First-principles data

r2SCAN gives Mo_Al at the Σ3 (112)[1-10] STGB in CsCl-type RhAl (substitutional at the most open Al site, one solute per 0.87 nm²) (remark: not checked against measurements) a solute segregation energy, referenced to a substitutional site in bulk RhAl (negative values favour segregation) of -0.56 eV.